We ran DFT-r2SCAN on one chlorine atom introduced into the amorphous Ta4N structure (single periodic cell, energetically preferred site, surrounded by Ta at 2.43, 2.46, 2.68, 2.76, 2.78 Å, static energies without ZPE) (remark: not checked against measurements; a most stable site has a host atom moved to another place, and a lower one may have been missed; a learned potential made the glass) and found that its lowest site solution energy per atom referenced to gaseous Cl2 is -0.51 eV.
When interstitial H inside the layer in free-standing monolayer GaSe is calculated with r2SCAN+rVV10 (remark: not checked against measurements), the binding energy of the free neutral atom to the sheet (positive if bound) is 0.77 eV.
We ran collision-limit rate theory on PBE0-D3(BJ)//ωB97X-D3(BJ) on the gas-phase insertion Ta(CH3)3Cl2 + SiCl2 → Ta(SiCl3)(CH3)3Cl (remark: the same calculation in ωB97M-V missed its lab check on rates; no saddle was found, and the real rate may be far lower; may be far slower at low pressure) and found that its decadic logarithm of an upper limit on the reaction rate constant in cm³ per molecule per second at 100 °C in the high-pressure limit is -9.6, its decadic logarithm of an upper limit on the reaction rate constant in cm³ per molecule per second at 200 °C in the high-pressure limit is -9.5, its decadic logarithm of an upper limit on the reaction rate constant in cm³ per molecule per second at 300 °C in the high-pressure limit is -9.5 and its decadic logarithm of an upper limit on the reaction rate constant in cm³ per molecule per second at 400 °C in the high-pressure limit is -9.5.
When an O atom (bonded to 2 In and 2 Zn; 2.50 Å from the defect) at an O vacancy (charge 0; the missing O was bonded to 2 In and 2 Zn; nearest metals In at 1.5 Å, Zn at 1.8 Å, Zn at 2.2 Å, Ga at 3.0 Å and In at 3.1 Å) in amorphous In-Ga-Zn oxide (In:Ga:Zn = 1:1:4) is calculated with DFT-r2SCAN (remark: such values missed their lab check; a learned potential made the glass), the oxygen-17 quadrupolar coupling C_Q is -2.63 MHz and the asymmetry ηQ of the quadrupole coupling tensor is 0.83.